{"formula": "amorphous phase of InGaZnO4 (270 K/ps quench)", "case": "H atom (neighbours Ga at 1.58 Å (which has 4 O), Ga at 2.15 Å (4 O), In at 2.24 Å (5 O); nearest O at 2.38 and 2.39 Å) at interstitial H (charge -1; as H on metal; nearest metals Ga at 1.6 Å, Ga at 2.2 Å, In at 2.2 Å, Ga at 2.8 Å and Zn at 3.0 Å)", "xc": "r2SCAN", "remark": "such values missed their lab check, which had only other elements; a learned potential made the glass; usually not the lowest form at this charge", "²H NMR quadrupolar coupling parameter C_Q [MHz]": 0.069, "quadrupole asymmetry parameter η": 0.35}